Relaxed structures from a DFT study of Si on C's site at the Si core of the basal 90° Shockley partial in SiC (P63mc)

They can include metastable forms and reference structures, such as a clean host or a free molecule. Learned potentials proposed many of the starting structures, and made any amorphous part.

The defect in the dipole's cell (C447Si449), relaxed in r2SCAN:
896
Lattice="19.5527 -20.1928 -1.5565 17.7566 20.1928 1.5522 0 0 12.3107" pbc="T T T"
Si 8.976 -2.386 -0.185
C 8.89 -5.504 -0.063
C 17.59 -17.959 -0.012
Si 19.379 -17.338 -0.008
C 19.459 -15.445 -0.01
Si 15.942 -14.79 -0.011
Si 21.247 -14.822 -0.011
C 15.97 -12.901 -0.011
C 21.285 -12.919 -0.013
Si 14.205 -12.273 -0.012
Si 19.513 -12.286 -0.012
Si 24.852 -12.313 -0.018
C 14.203 -10.4 -0.013
C 19.519 -10.394 -0.011
C 24.862 -10.404 -0.012
Si 12.428 -9.789 -0.014
Si 17.741 -9.764 -0.011
Si 23.08 -9.757 -0.012
Si 28.432 -9.771 -0.015
C 12.41 -7.916 -0.019
C 17.716 -7.872 -0.01
C 23.067 -7.847 -0.008
C 28.441 -7.845 -0.008
Si 8.883 -7.353 -0.035
Si 14.168 -7.282 -0.012
Si 19.484 -7.24 -0.009
Si 24.848 -7.204 -0.009
Si 30.245 -7.241 -0.003
C 14.127 -5.405 -0.009
C 19.428 -5.35 -0.007
C 24.812 -5.291 -0.003
C 30.279 -5.342 0.003
Si 10.644 -4.887 -0.02
Si 5.413 -4.812 -0.022
Si 15.87 -4.748 -0.007
Si 21.191 -4.705 -0.008
Si 32.093 -4.697 -0.006
Si 26.598 -4.624 0.027
C 10.653 -3.056 -0.009
C 5.497 -2.926 -0.019
C 15.768 -2.857 0.001
C 21.07 -2.809 -0.008
C 32.244 -2.788 0.017
Si 13.985 -2.254 0.003
Si 3.799 -2.237 0.01
Si 19.253 -2.196 -0.004
Si 24.582 -2.114 0.035
C 13.781 -0.366 0.027
C 19.044 -0.311 -0.001
C 36.026 -0.299 -0.005
C 26.47 -2.681 0.124
C 4.063 -0.344 0.071
Si 5.938 0.244 0.122
Si 11.989 0.228 0.07
Si 30.524 -2.039 0.154
Si 27.146 0.551 0.373
Si 9.406 0.204 1.201
C 8.076 -3.028 1.362
Si 25.06 0.541 1.409
C 8.968 2.095 1.412
C 20.24 -17.977 1.534
C 22.123 -15.464 1.529
C 16.809 -15.428 1.527
Si 23.922 -14.851 1.522
Si 18.587 -14.805 1.527
C 13.325 -12.878 1.528
C 18.624 -12.91 1.527
C 23.954 -12.94 1.522
Si 16.857 -12.279 1.527
Si 22.179 -12.294 1.526
C 11.548 -10.409 1.526
C 16.859 -10.396 1.527
C 22.189 -10.394 1.528
C 27.538 -10.413 1.524
Si 9.771 -9.806 1.524
Si 15.083 -9.775 1.527
Si 20.406 -9.761 1.528
Si 25.759 -9.755 1.524
C 9.764 -7.942 1.511
C 15.06 -7.892 1.526
C 20.386 -7.862 1.53
C 25.76 -7.831 1.528
Si 11.528 -7.325 1.526
Si 16.82 -7.256 1.529
Si 22.161 -7.226 1.53
Si 27.549 -7.187 1.531
C 6.259 -5.456 1.515
C 11.508 -5.464 1.529
C 16.767 -5.371 1.532
C 22.107 -5.331 1.533
C 27.556 -5.258 1.542
Si 8.031 -4.877 1.457
Si 13.239 -4.787 1.529
Si 18.519 -4.725 1.532
Si 23.878 -4.676 1.536
Si 29.395 -4.66 1.537
C 2.9 -2.87 1.541
C 13.165 -2.896 1.541
C 18.403 -2.832 1.535
Si 6.378 -2.358 1.525
Si 11.395 -2.311 1.525
Si 16.602 -2.216 1.542
Si 21.912 -2.173 1.542
Si 33.172 -2.172 1.548
C 21.673 -0.29 1.536
C 33.391 -0.276 1.51
Si 19.878 0.331 1.543
Si 35.184 0.342 1.529
Si 29.941 0.423 1.536
C 14.378 2.178 1.55
C 19.716 2.223 1.543
Si 5.187 2.797 1.544
Si 10.752 2.756 1.515
Si 16.149 2.822 1.546
Si 21.459 2.869 1.542
Si 31.863 2.904 1.545
C 5.251 4.698 1.535
C 10.688 4.658 1.53
C 16.065 4.712 1.542
C 21.39 4.753 1.546
C 31.922 4.788 1.544
Si 7.058 5.307 1.508
Si 12.469 5.314 1.539
Si 17.835 5.356 1.543
Si 28.423 5.461 1.547
C 7.077 7.228 1.527
C 12.444 7.224 1.54
C 17.797 7.251 1.543
C 23.115 7.287 1.548
C 28.424 7.325 1.542
Si 10.655 7.849 1.537
Si 16.012 7.869 1.543
Si 21.339 7.89 1.545
Si 26.649 7.917 1.548
C 10.659 9.765 1.542
C 16.008 9.764 1.543
C 21.328 9.767 1.542
C 26.643 9.777 1.538
Si 14.231 10.399 1.543
Si 19.558 10.397 1.543
Si 24.867 10.384 1.54
C 14.255 12.307 1.546
C 19.574 12.288 1.544
C 24.866 12.251 1.535
Si 16.044 12.93 1.546
Si 21.349 12.899 1.542
C 16.103 14.825 1.548
C 21.394 14.781 1.542
Si 17.9 15.451 1.549
C 23.736 -2.781 1.553
C 29.473 -2.76 1.595
Si 27.664 -2.085 1.605
C 11.154 -0.421 1.591
C 1.356 -0.315 1.551
C 16.384 -0.33 1.559
Si 3.161 0.304 1.567
Si 14.565 0.285 1.583
C 3.36 2.196 1.551
C 30.082 2.309 1.565
C 24.901 2.395 1.551
Si 26.656 2.997 1.603
C 26.661 4.851 1.574
Si 23.141 5.41 1.553
C 18.021 17.347 1.555
Si 16.276 17.997 1.554
C 28.164 -0.23 1.718
C 6.75 -0.522 1.757
C 8.281 -0.527 2.471
Si 8.811 -2.358 2.905
Si 8.882 -7.34 3.045
C 8.879 -5.48 3.02
Si 10.618 -4.832 3.049
Si 24.671 -2.116 3.046
C 24.398 -0.234 3.004
C 30.83 -0.243 3.02
Si 7.944 2.719 2.971
C 7.955 4.641 3.026
C 17.582 -17.961 3.065
Si 19.374 -17.338 3.069
C 19.456 -15.445 3.067
Si 15.951 -14.778 3.067
Si 21.244 -14.821 3.066
C 15.977 -12.894 3.067
C 21.282 -12.919 3.064
Si 14.208 -12.274 3.068
Si 19.511 -12.286 3.066
Si 24.855 -12.311 3.058
C 14.205 -10.402 3.066
C 19.518 -10.394 3.067
C 24.866 -10.398 3.064
Si 12.43 -9.794 3.064
Si 17.74 -9.765 3.067
Si 23.083 -9.755 3.066
Si 28.433 -9.761 3.064
C 12.416 -7.926 3.059
C 17.716 -7.873 3.068
C 23.074 -7.843 3.068
C 28.443 -7.829 3.073
Si 14.17 -7.283 3.063
Si 19.484 -7.241 3.069
Si 24.857 -7.197 3.068
Si 30.24 -7.212 3.077
C 14.129 -5.406 3.064
C 19.427 -5.352 3.071
C 24.828 -5.285 3.068
C 30.271 -5.296 3.086
Si 5.414 -4.818 3.064
Si 15.869 -4.746 3.07
Si 21.189 -4.707 3.072
Si 32.097 -4.698 3.076
Si 26.621 -4.615 3.074
C 5.504 -2.94 3.072
C 10.576 -2.937 3.056
C 15.764 -2.853 3.077
C 21.061 -2.815 3.076
C 32.2 -2.799 3.083
C 26.569 -2.681 3.078
Si 3.795 -2.247 3.08
Si 13.975 -2.248 3.085
Si 19.249 -2.198 3.077
Si 30.421 -2.11 3.1
C 13.694 -0.366 3.14
C 3.981 -0.349 3.109
C 19.034 -0.314 3.075
C 36.021 -0.299 3.078
Si 5.772 0.241 3.145
Si 0.519 0.324 3.095
Si 17.237 0.312 3.087
Si 22.541 0.363 3.052
Si 32.577 0.365 3.054
C 6.073 2.132 3.067
C 11.66 2.119 3.086
C 17.064 2.205 3.082
C 22.347 2.25 3.082
C 32.715 2.26 3.077
C 27.524 2.381 3.148
Si 2.494 2.833 3.093
Si 13.45 2.782 3.089
Si 18.818 2.845 3.08
Si 24.063 2.934 3.103
Si 34.491 2.875 3.077
Si 29.273 3.011 3.095
C 13.376 4.68 3.08
C 18.737 4.732 3.081
C 24.025 4.805 3.102
C 29.297 4.86 3.084
Si 9.759 5.277 3.064
Si 15.155 5.334 3.082
Si 20.496 5.376 3.083
Si 25.778 5.448 3.108
Si 31.069 5.442 3.082
C 9.758 7.205 3.075
C 15.122 7.237 3.081
C 20.461 7.264 3.083
C 25.767 7.314 3.091
Si 7.978 7.86 3.07
Si 13.334 7.857 3.081
Si 18.682 7.879 3.082
Si 23.991 7.906 3.086
Si 29.308 7.921 3.082
C 13.336 9.761 3.083
C 18.673 9.766 3.082
C 23.983 9.772 3.08
Si 11.557 10.407 3.085
Si 16.9 10.399 3.082
Si 22.211 10.392 3.081
C 11.578 12.322 3.095
C 16.922 12.297 3.084
C 22.218 12.271 3.08
Si 13.372 12.945 3.087
Si 18.703 12.918 3.084
Si 23.991 12.869 3.073
C 13.423 14.846 3.089
C 18.76 14.808 3.086
Si 20.546 15.428 3.084
Si 15.235 15.465 3.09
C 15.368 17.364 3.1
Si 18.925 17.981 3.095
Si 11.818 0.219 3.187
Si 27.877 0.567 3.437
Si 8.342 0.213 4.293
C 8.061 -3.007 4.496
Si 29.975 0.55 4.469
C 8.797 2.081 4.502
C 20.239 -17.975 4.606
C 22.123 -15.462 4.603
C 16.807 -15.431 4.606
Si 18.586 -14.807 4.607
Si 23.922 -14.848 4.596
C 13.321 -12.885 4.606
C 18.623 -12.911 4.606
C 23.954 -12.937 4.596
Si 16.857 -12.278 4.606
Si 22.179 -12.293 4.602
C 11.548 -10.409 4.603
C 16.858 -10.396 4.606
C 22.19 -10.392 4.604
C 27.538 -10.409 4.599
Si 9.772 -9.807 4.599
Si 15.082 -9.773 4.605
Si 20.408 -9.759 4.605
Si 25.76 -9.752 4.603
C 9.764 -7.944 4.584
C 15.059 -7.89 4.604
C 20.39 -7.858 4.607
C 25.76 -7.827 4.607
Si 11.527 -7.322 4.589
Si 16.819 -7.255 4.606
Si 22.167 -7.221 4.607
Si 27.545 -7.176 4.612
C 6.26 -5.462 4.597
C 11.506 -5.458 4.582
C 16.765 -5.371 4.609
C 22.12 -5.323 4.608
C 27.536 -5.24 4.625
Si 8.023 -4.868 4.556
Si 13.245 -4.798 4.603
Si 18.518 -4.726 4.61
Si 23.898 -4.666 4.607
Si 29.345 -4.606 4.608
C 2.906 -2.865 4.621
C 13.179 -2.918 4.613
C 18.397 -2.834 4.613
C 23.8 -2.763 4.6
C 29.342 -2.63 4.604
Si 11.414 -2.364 4.626
Si 6.382 -2.299 4.608
Si 16.601 -2.217 4.617
Si 21.937 -2.171 4.603
Si 33.148 -2.173 4.609
C 1.376 -0.315 4.641
C 16.396 -0.331 4.624
C 21.682 -0.291 4.581
C 33.376 -0.279 4.606
Si 14.589 0.287 4.64
Si 19.881 0.33 4.602
Si 35.174 0.341 4.617
Si 25.114 0.39 4.601
C 3.375 2.19 4.634
C 14.393 2.18 4.623
C 19.713 2.222 4.617
C 24.953 2.288 4.633
C 30.14 2.4 4.621
Si 10.683 2.684 4.598
Si 5.207 2.783 4.627
Si 16.156 2.825 4.621
Si 21.456 2.868 4.618
Si 31.893 2.942 4.617
C 10.655 4.618 4.61
C 5.259 4.688 4.615
C 16.069 4.714 4.62
C 21.389 4.753 4.621
C 26.66 4.835 4.65
C 31.941 4.814 4.619
Si 7.065 5.294 4.588
Si 12.451 5.294 4.616
Si 17.837 5.358 4.62
Si 23.136 5.419 4.628
Si 28.422 5.455 4.631
C 7.08 7.221 4.604
C 12.435 7.213 4.617
C 17.798 7.252 4.62
C 23.112 7.293 4.625
C 28.423 7.321 4.623
Si 10.652 7.851 4.615
Si 16.014 7.87 4.62
Si 21.337 7.892 4.622
Si 26.649 7.917 4.627
C 10.657 9.767 4.62
C 16.009 9.764 4.621
C 21.327 9.768 4.62
C 26.642 9.776 4.616
Si 14.232 10.401 4.621
Si 19.558 10.397 4.621
Si 24.868 10.386 4.617
C 14.258 12.308 4.624
C 19.574 12.287 4.621
C 24.867 12.256 4.612
Si 16.046 12.928 4.624
Si 21.349 12.898 4.62
C 16.106 14.823 4.627
C 21.394 14.779 4.621
Si 17.902 15.451 4.627
C 18.026 17.349 4.636
Si 16.281 17.996 4.635
Si 27.378 -2.061 4.674
C 6.598 -0.402 4.687
Si 3.191 0.299 4.667
Si 26.665 2.974 4.676
C 11.023 -0.535 4.836
C 26.893 -0.228 4.797
C 9.483 -0.555 5.513
Si 8.976 -2.386 5.971
C 17.59 -17.959 6.14
Si 19.379 -17.338 6.145
C 19.459 -15.445 6.144
Si 15.942 -14.79 6.144
Si 21.247 -14.821 6.143
C 15.97 -12.901 6.144
C 21.284 -12.919 6.141
Si 14.205 -12.273 6.144
Si 19.513 -12.285 6.143
Si 24.853 -12.309 6.135
C 14.203 -10.4 6.143
C 19.519 -10.394 6.143
C 24.864 -10.397 6.14
Si 12.428 -9.789 6.142
Si 17.741 -9.764 6.144
Si 23.083 -9.754 6.143
Si 28.433 -9.762 6.139
C 12.409 -7.916 6.136
C 17.717 -7.872 6.145
C 23.073 -7.843 6.146
C 28.443 -7.83 6.146
Si 8.883 -7.353 6.12
Si 14.168 -7.282 6.143
Si 19.485 -7.24 6.145
Si 24.856 -7.196 6.147
Si 30.24 -7.212 6.135
C 8.89 -5.504 6.092
C 14.126 -5.406 6.146
C 19.428 -5.351 6.147
C 30.269 -5.296 6.13
Si 10.644 -4.887 6.136
Si 5.413 -4.812 6.134
Si 15.869 -4.748 6.149
Si 21.192 -4.705 6.145
Si 32.091 -4.69 6.141
C 10.653 -3.056 6.146
C 5.498 -2.926 6.137
C 21.067 -2.811 6.14
C 32.181 -2.78 6.134
Si 19.252 -2.197 6.147
Si 30.382 -2.105 6.097
C 24.226 -0.257 6.104
C 36.031 -0.301 6.146
C 30.65 -0.209 6.071
Si 22.48 0.353 6.129
Si 32.51 0.376 6.122
C 11.687 2.12 6.141
Si 7.955 2.723 6.09
C 7.959 4.644 6.125
Si 9.759 5.281 6.144
Si 7.978 7.862 6.146
C 24.826 -5.282 6.153
Si 26.618 -4.613 6.187
C 15.767 -2.857 6.156
C 26.561 -2.679 6.247
Si 13.984 -2.254 6.158
Si 3.8 -2.237 6.166
Si 24.631 -2.113 6.167
C 13.78 -0.366 6.182
C 4.064 -0.344 6.227
C 19.043 -0.311 6.151
Si 11.988 0.228 6.226
Si 0.515 0.325 6.165
Si 17.231 0.312 6.165
C 6.103 2.141 6.183
C 17.061 2.204 6.162
C 22.34 2.249 6.153
C 32.703 2.262 6.154
C 27.512 2.356 6.229
Si 2.492 2.836 6.166
Si 13.462 2.794 6.153
Si 18.818 2.843 6.158
Si 24.061 2.937 6.156
Si 34.487 2.872 6.157
Si 29.264 2.96 6.172
C 13.38 4.687 6.155
C 18.736 4.73 6.159
C 24.024 4.805 6.159
C 29.29 4.83 6.167
Si 15.158 5.338 6.156
Si 20.496 5.375 6.16
Si 25.779 5.443 6.182
Si 31.062 5.431 6.159
C 9.758 7.207 6.151
C 15.123 7.239 6.158
C 20.461 7.264 6.16
C 25.767 7.31 6.168
Si 13.334 7.857 6.155
Si 18.682 7.879 6.16
Si 23.992 7.905 6.163
Si 29.308 7.922 6.16
C 13.335 9.761 6.158
C 18.673 9.765 6.16
C 23.983 9.771 6.157
Si 11.557 10.409 6.158
Si 16.9 10.398 6.16
Si 22.211 10.391 6.158
C 11.579 12.325 6.162
C 16.924 12.296 6.162
C 22.218 12.27 6.158
Si 13.374 12.945 6.163
Si 18.704 12.918 6.161
Si 23.992 12.866 6.153
C 13.428 14.846 6.167
C 18.762 14.808 6.164
Si 20.547 15.43 6.163
Si 15.236 15.465 6.166
C 15.354 17.365 6.169
Si 18.933 17.981 6.174
Si 5.939 0.244 6.278
Si 27.168 0.538 6.533
Si 9.406 0.204 7.356
C 8.076 -3.028 7.518
Si 8.031 -4.877 7.612
C 29.473 -2.76 7.626
C 33.391 -0.275 7.646
Si 25.067 0.538 7.564
C 8.968 2.095 7.568
C 20.24 -17.977 7.687
C 22.123 -15.464 7.684
C 16.813 -15.423 7.682
Si 23.922 -14.851 7.676
Si 18.59 -14.802 7.682
C 13.325 -12.88 7.683
C 18.625 -12.908 7.682
C 23.954 -12.94 7.675
Si 16.857 -12.279 7.682
Si 22.179 -12.294 7.68
C 11.548 -10.409 7.682
C 16.859 -10.396 7.682
C 22.189 -10.394 7.681
C 27.538 -10.413 7.676
Si 9.771 -9.807 7.679
Si 15.083 -9.775 7.682
Si 20.406 -9.761 7.682
Si 25.759 -9.755 7.68
C 9.764 -7.942 7.666
C 15.06 -7.892 7.681
C 20.386 -7.861 7.684
C 25.76 -7.831 7.685
Si 11.528 -7.325 7.681
Si 16.82 -7.256 7.684
Si 22.161 -7.226 7.684
Si 27.549 -7.187 7.692
C 6.259 -5.456 7.671
C 11.508 -5.464 7.684
C 16.767 -5.371 7.687
C 22.108 -5.331 7.685
C 27.557 -5.259 7.706
Si 13.239 -4.787 7.684
Si 18.52 -4.725 7.686
Si 23.878 -4.676 7.686
Si 29.396 -4.66 7.682
C 2.9 -2.87 7.696
C 13.165 -2.896 7.697
C 18.403 -2.832 7.689
C 23.738 -2.781 7.676
Si 6.378 -2.358 7.681
Si 11.395 -2.311 7.681
Si 16.602 -2.216 7.696
Si 21.913 -2.173 7.681
Si 33.172 -2.171 7.661
C 11.154 -0.421 7.747
C 1.357 -0.315 7.705
C 16.384 -0.33 7.713
C 21.673 -0.29 7.681
Si 3.162 0.304 7.722
Si 14.564 0.285 7.738
Si 19.879 0.331 7.693
Si 35.184 0.342 7.674
Si 29.934 0.429 7.66
C 3.36 2.196 7.706
C 14.378 2.178 7.705
C 19.716 2.223 7.696
C 30.082 2.312 7.705
C 24.906 2.39 7.71
Si 5.187 2.797 7.699
Si 10.752 2.756 7.67
Si 16.149 2.822 7.7
Si 21.459 2.869 7.693
Si 31.863 2.906 7.696
C 5.251 4.698 7.69
C 10.688 4.659 7.685
C 16.065 4.712 7.697
C 21.39 4.753 7.699
C 26.663 4.846 7.731
C 31.922 4.788 7.697
Si 7.058 5.308 7.663
Si 12.468 5.314 7.694
Si 17.835 5.356 7.697
Si 23.141 5.409 7.704
Si 28.424 5.46 7.705
C 7.077 7.229 7.681
C 12.443 7.224 7.695
C 17.797 7.251 7.698
C 23.115 7.287 7.701
C 28.424 7.324 7.699
Si 10.654 7.85 7.691
Si 16.013 7.869 7.698
Si 21.339 7.89 7.699
Si 26.649 7.917 7.704
C 10.657 9.766 7.694
C 16.009 9.763 7.699
C 21.328 9.767 7.698
C 26.643 9.777 7.694
Si 14.232 10.399 7.698
Si 19.558 10.397 7.699
Si 24.867 10.384 7.695
C 14.258 12.305 7.7
C 19.575 12.287 7.7
C 24.866 12.251 7.69
Si 16.046 12.928 7.7
Si 21.35 12.899 7.697
C 16.107 14.822 7.702
C 21.395 14.781 7.698
Si 17.903 15.45 7.703
C 18.027 17.346 7.707
Si 16.284 17.996 7.701
Si 27.664 -2.089 7.766
Si 26.662 2.989 7.762
C 6.75 -0.522 7.913
C 28.167 -0.236 7.898
C 8.28 -0.527 8.627
Si 30.559 -2.03 9.04
Si 8.811 -2.358 9.061
C 30.871 -0.177 9.123
Si 7.944 2.719 9.126
C 17.586 -17.957 9.221
Si 19.376 -17.337 9.224
C 19.457 -15.444 9.222
Si 15.952 -14.778 9.222
Si 21.245 -14.82 9.221
C 15.977 -12.894 9.222
C 21.283 -12.919 9.219
Si 14.208 -12.275 9.223
Si 19.512 -12.285 9.221
Si 24.854 -12.314 9.211
C 14.205 -10.403 9.222
C 19.519 -10.394 9.222
C 24.863 -10.405 9.216
Si 12.431 -9.794 9.22
Si 17.74 -9.765 9.222
Si 23.081 -9.758 9.22
Si 28.431 -9.77 9.217
C 12.416 -7.926 9.215
C 17.715 -7.873 9.223
C 23.068 -7.848 9.222
C 28.44 -7.845 9.227
Si 8.882 -7.34 9.201
Si 14.171 -7.283 9.218
Si 19.484 -7.241 9.223
Si 24.849 -7.205 9.224
Si 30.246 -7.242 9.214
C 8.879 -5.48 9.175
C 14.13 -5.406 9.219
C 19.426 -5.352 9.226
C 24.814 -5.294 9.224
C 30.282 -5.346 9.212
Si 5.413 -4.818 9.22
Si 10.618 -4.832 9.204
Si 15.869 -4.746 9.226
Si 21.189 -4.707 9.225
Si 32.098 -4.702 9.222
Si 26.601 -4.627 9.235
C 5.503 -2.94 9.228
C 10.576 -2.937 9.211
C 15.765 -2.853 9.233
C 21.064 -2.814 9.224
C 32.259 -2.801 9.2
C 26.482 -2.684 9.204
Si 3.794 -2.247 9.236
Si 13.976 -2.248 9.24
Si 19.251 -2.198 9.229
Si 24.623 -2.117 9.179
C 19.034 -0.313 9.227
C 36.017 -0.298 9.229
C 24.371 -0.229 9.153
Si 0.517 0.324 9.248
Si 17.238 0.312 9.24
Si 22.528 0.365 9.199
Si 32.605 0.394 9.192
C 6.072 2.132 9.222
C 11.661 2.119 9.241
C 17.064 2.205 9.237
C 22.341 2.252 9.235
C 32.728 2.278 9.228
Si 2.494 2.833 9.247
Si 13.45 2.782 9.244
Si 18.817 2.845 9.233
Si 34.499 2.883 9.23
C 7.955 4.641 9.181
C 13.376 4.68 9.235
C 18.737 4.732 9.236
C 29.299 4.852 9.24
Si 9.759 5.277 9.22
Si 15.156 5.334 9.237
Si 20.496 5.377 9.237
Si 31.07 5.439 9.238
C 9.758 7.205 9.229
C 15.123 7.237 9.237
C 20.461 7.265 9.238
C 25.767 7.313 9.246
Si 7.978 7.86 9.223
Si 13.334 7.856 9.236
Si 18.682 7.879 9.237
Si 23.991 7.906 9.241
Si 29.309 7.92 9.238
C 13.336 9.761 9.237
C 18.672 9.766 9.237
C 23.983 9.772 9.235
Si 11.557 10.406 9.231
Si 16.9 10.399 9.238
Si 22.211 10.392 9.236
C 11.578 12.321 9.228
C 16.922 12.297 9.24
C 22.218 12.271 9.235
Si 13.372 12.945 9.235
Si 18.703 12.918 9.239
Si 23.991 12.869 9.229
C 13.422 14.847 9.236
C 18.76 14.808 9.242
Si 20.546 15.428 9.24
Si 15.235 15.465 9.239
C 15.368 17.364 9.232
Si 18.925 17.981 9.249
C 13.695 -0.366 9.295
C 3.98 -0.349 9.265
Si 5.772 0.241 9.301
Si 11.818 0.219 9.342
C 27.531 2.369 9.309
Si 24.055 2.943 9.252
Si 29.278 2.999 9.251
C 24.022 4.81 9.253
Si 25.778 5.447 9.262
Si 27.874 0.55 9.614
Si 8.342 0.214 10.448
Si 29.997 0.512 10.635
C 9.765 -7.945 10.739
Si 11.527 -7.322 10.744
C 11.506 -5.458 10.737
Si 8.023 -4.868 10.711
C 8.061 -3.007 10.651
Si 29.263 -2.55 10.748
C 21.674 -0.289 10.736
C 8.797 2.081 10.657
Si 7.065 5.293 10.742
C 20.239 -17.975 10.762
C 22.123 -15.462 10.758
C 16.811 -15.426 10.761
Si 18.589 -14.804 10.762
Si 23.922 -14.849 10.752
C 13.321 -12.887 10.762
C 18.625 -12.909 10.761
C 23.954 -12.939 10.752
Si 16.857 -12.278 10.762
Si 22.179 -12.295 10.757
C 11.549 -10.409 10.758
C 16.858 -10.396 10.762
C 22.189 -10.395 10.76
C 27.536 -10.416 10.754
Si 9.772 -9.808 10.754
Si 15.083 -9.773 10.76
Si 20.407 -9.76 10.761
Si 25.751 -9.767 10.758
C 15.059 -7.89 10.759
C 20.387 -7.86 10.762
C 25.741 -7.854 10.763
Si 16.82 -7.255 10.762
Si 22.163 -7.224 10.762
Si 27.519 -7.217 10.768
C 6.26 -5.462 10.752
C 16.766 -5.371 10.764
C 22.113 -5.326 10.764
C 27.491 -5.311 10.78
Si 13.246 -4.798 10.758
Si 29.33 -4.806 10.761
Si 18.519 -4.725 10.765
Si 23.888 -4.67 10.762
C 2.902 -2.865 10.776
C 13.18 -2.918 10.768
C 18.402 -2.833 10.768
C 23.782 -2.764 10.756
Si 11.414 -2.364 10.781
Si 6.381 -2.299 10.764
Si 16.604 -2.216 10.772
Si 21.927 -2.17 10.759
Si 33.154 -2.162 10.764
Si 27.094 -1.973 10.835
C 6.598 -0.402 10.842
C 1.371 -0.315 10.796
C 16.398 -0.33 10.779
C 33.377 -0.266 10.76
Si 3.188 0.299 10.822
Si 14.59 0.287 10.795
Si 19.877 0.33 10.757
Si 35.177 0.343 10.771
Si 25.051 0.431 10.753
C 3.374 2.19 10.789
C 14.394 2.18 10.778
C 19.71 2.223 10.772
C 24.931 2.314 10.787
C 30.145 2.378 10.777
Si 10.683 2.684 10.753
Si 5.206 2.783 10.782
Si 16.157 2.825 10.776
Si 21.451 2.87 10.773
Si 31.897 2.939 10.773
Si 26.659 2.973 10.83
C 10.655 4.618 10.765
C 5.258 4.688 10.77
C 16.07 4.714 10.775
C 21.387 4.755 10.776
C 26.658 4.835 10.804
C 31.941 4.811 10.774
Si 12.452 5.294 10.771
Si 17.837 5.358 10.775
Si 23.134 5.422 10.782
Si 28.422 5.449 10.787
C 7.08 7.22 10.758
C 12.436 7.213 10.773
C 17.798 7.252 10.776
C 23.111 7.295 10.779
C 28.424 7.317 10.779
Si 10.653 7.85 10.769
Si 16.014 7.87 10.775
Si 21.337 7.893 10.777
Si 26.649 7.916 10.782
C 10.659 9.766 10.772
C 16.008 9.765 10.776
C 21.327 9.769 10.775
C 26.642 9.775 10.771
Si 14.231 10.402 10.775
Si 19.557 10.398 10.776
Si 24.868 10.386 10.772
C 14.254 12.31 10.777
C 19.573 12.287 10.777
C 24.867 12.255 10.767
Si 16.044 12.931 10.778
Si 21.348 12.899 10.775
C 16.103 14.826 10.78
C 21.393 14.779 10.777
Si 17.9 15.452 10.781
C 18.02 17.351 10.787
Si 16.273 17.998 10.783
C 26.796 -0.156 10.947
C 11.024 -0.535 10.991
C 9.483 -0.555 11.668
Si 7.955 2.723 12.245
C 24.203 -0.251 12.267
C 30.716 -0.159 12.277
Si 0.512 0.326 12.322
Si 17.232 0.312 12.322
Si 22.464 0.357 12.291
Si 32.539 0.399 12.293
C 6.103 2.141 12.338
C 11.687 2.12 12.297
C 17.061 2.204 12.318
C 22.332 2.252 12.309
C 32.717 2.276 12.314
Si 2.491 2.836 12.322
Si 13.463 2.794 12.308
Si 18.817 2.843 12.315
Si 24.049 2.947 12.313
Si 29.266 2.947 12.329
Si 34.495 2.879 12.314
C 7.959 4.644 12.28
C 13.381 4.687 12.311
C 18.737 4.73 12.315
C 24.02 4.812 12.317
C 29.291 4.821 12.322
Si 9.76 5.281 12.299
Si 15.158 5.338 12.312
Si 20.496 5.375 12.317
Si 25.777 5.445 12.336
Si 31.062 5.428 12.315
C 9.759 7.207 12.307
C 15.124 7.239 12.313
C 20.461 7.264 12.316
C 25.767 7.312 12.322
Si 7.977 7.859 12.301
Si 13.335 7.856 12.311
Si 18.681 7.879 12.315
Si 23.991 7.905 12.319
Si 29.309 7.922 12.315
C 13.336 9.76 12.313
C 18.672 9.766 12.315
C 23.983 9.771 12.313
Si 11.558 10.404 12.313
Si 16.899 10.399 12.315
Si 22.211 10.391 12.314
C 11.579 12.317 12.317
C 16.921 12.298 12.317
C 22.218 12.27 12.313
Si 13.371 12.945 12.318
Si 18.702 12.919 12.316
Si 23.992 12.866 12.308
C 18.76 14.81 12.319
C 13.424 14.851 12.321
Si 20.545 15.431 12.318
Si 15.234 15.47 12.321
C 15.356 17.369 12.324
Si 18.926 17.982 12.33
C 27.507 2.361 12.383
